Computed values

Compound	Space group	System	Functional	Remark	Result
clean GaN(10-10) surface after uptake of 18.3 F atoms/nm²	-	reaction F(g) → F(surface), 0.99 nm² cell	HSE06//r2SCAN+rVV10	not checked against measurements; a rebuilt layer, which a real surface needn't reach	mean ΔE<sub>rxn</sub> from zero up to this coverage -3.91 eV
NH<sub>3</sub>-assisted hydrolysis of the Si–H bond of the silicon cluster model SiH(SiH<sub>3</sub>)<sub>2</sub>-H in aqueous solution	-	3 further explicit waters, etchant at 1 mol/L, associative path	LC-ωPBE-D3(BJ)/SMD//B3LYP-D4	this method missed its lab check	ΔG‡ at 25 °C (maximum rise in G from the reactants or any prior minimum) 91.5 kJ mol⁻¹; log10 of the Eyring rate constant per bond (s⁻¹) at 25 °C and 1 M etchant -3.2
TiSi<sub>2</sub>	No. 70	F<sub>i</sub> diffusion, at the highest saddle for diffusion in three dimensions, F next to 1 Si and 1 Ti	r2SCAN	-	energy ħω of the lower of the two F modes transverse to the diffusion path (frozen lattice) 47 meV; ħω of F (stiffer of two modes perpendicular to the path, fixed host) 58 meV
single Au atom adsorbed on Si(111) with a monolayer of H (one atop each top-layer Si atom)	-	-	transition-state theory on PBEsol	the same calculation in r2SCAN+rVV10 missed its lab check on barriers; it has partly or wholly broken a bond of the surface; the prefactor is assumed, and may be tenfold off	hopping rate per path in the easiest direction at 25 °C 1.3e+07 s⁻¹; hopping rate per path in the easiest direction at 100 °C 2.3e+08 s⁻¹; hopping rate per path in the easiest direction at 250 °C 6.3e+09 s⁻¹; hopping rate per path in the easiest direction at 400 °C 4.3e+10 s⁻¹